Computed values

Crystal	System	Method	Remark	Electrons transferred from defect to bottom-electrode atoms (Bader)	net electrons gained by the top electrode's host atoms from the defect (QTAIM)	Moved-O Bader charge [e]	Distance the moved O sits past the electrode's first metal plane [Å]
orthorhombic (Pca2_1) Hf0.5Zr0.5O2(001) ferroelectric capacitor with Cr(110) electrodes at zero bias	8 cation planes thick, ordered alloy, bcc Cr strained to fit the film, abrupt single-domain model, polarization counted from cubic fluorite, polarized from bottom to top, with one O moved from the film's outermost layer into the electrode at the top interface, one per 79 Å², neutral cell	r²SCAN+rVV10	not checked against measurements; the electrode is strained by up to 5.4%	-0.08	-0.39	-1.29	0.83
orthorhombic (Pca2_1) ZrO2(001) ferroelectric capacitor with W(110) electrodes at zero bias	8 cation planes thick, bcc W strained to fit the film, abrupt single-domain model, polarization counted from cubic fluorite, polarized from bottom to top, with one O moved from the film's outermost layer into the electrode at the bottom interface, one per 80 Å², neutral cell	r²SCAN+rVV10	not checked against measurements	-0.06	-0.06	-1.18	0.63